Simulation summary

| Crystal | Space group | Functional | Enthalpy of formation [eV per atom] |
|---|---|---|---|
| MoNb2P4Ta | Pmm2, No. 25 | LDA | -0.99 |